DFT results

- monoclinic Pt$_{10}$FeNi (P2/m): DFT-r2SCAN (remark: not the ground state) spin polarization near the Fermi level -16.43 %
- orthorhombic RuNi$_5$ (Amm2): DFT (LDA) (remark: doubtful: it includes the strain energy of another functional's geometry) ΔH$_f$ 0.1 eV atom⁻¹
- trigonal Ba$_3$RuSb$_2$O$_6$ (P$\bar{3}$m1): DFT-PBEsol electronic DOS in a window of about ±0.4 eV centered on the Fermi energy 0.412 states/eV per atom
- hexagonal InGeP (P6$_3$mc): optPBE-vdW optical reflectance for 589 nm light 64.45 %, index of refraction n for 589 nm light 3.853, 589 nm extinction coefficient 4.450, index of refraction n for 193 nm light 0.581, 193 nm extinction coefficient 2.188
- CGa4I6O (R3m), at 1 GPa: r2SCAN+D4 cell volume per atom 33 Å3/atom
- AgPS (Pnma), at 2 GPa: DFT-HSE06 calculated E$_g$^dir 1.090 eV
- tetragonal Ca$_4$Cu$_8$PbGeAs$_6$ (I$\bar{4}$2m): DFT-HSE06 ΔH$_f$ -0.5 eV atom⁻¹
- tetragonal Rb$_4$HfSe$_4$ (I$\bar{4}$2m), +1.5% (001) biaxial strain: DFT-HSE06 cell volume per atom 52 Å3/atom
- tetragonal Mg$_3$Sn$_2$ZnO$_6$ (P4mm), at 4.5 GPa: DFT (LDA) electron effective mass m* 0.30 m0
- trigonal SrTlO$_6$Br (P312): optB88-vdW bulk modulus 77 GPa
- monoclinic Al$_2$SeSCl$_2$ (Pm), uniaxial strain ε = -2.4% along [010]: QSGW E$_{onset}$ (α = 10 μm⁻¹) 6.857 eV, optical reflectance for 589 nm light 9.545 %, index of refraction n for 589 nm light 1.894, 589 nm extinction coefficient 0.000, index of refraction n for 193 nm light 2.418, 193 nm extinction coefficient 0.015
- K2CdTiO4 (I-4): DFT-PBEsol bulk modulus 44 GPa
- ZrTaSTe3 (P3m1), -3% biaxial strain in the (0001) plane: r2SCAN+D3(BJ) (remark: doubtful) ΔE vs. the undeformed cell 16.46 meV per atom
- SrB2PtO6 (R-3), -2.4% biaxial strain in the (0001) plane: DFT (LDA) hole conductivity effective mass (directional harmonic mean) 2.010 m0, ΔE vs. the undeformed cell 8.733 meV per atom, average in-plane normal stress (+ tensile, − compressive) -5.258 GPa
- tetragonal SiH$_8$ (I$\bar{4}$m2): vdW-DF-C09 hole conductivity effective mass (directional harmonic mean) 3.937 m0
- InHO (P-1): r2SCAN+D3(BJ) cell volume per atom 15 Å3/atom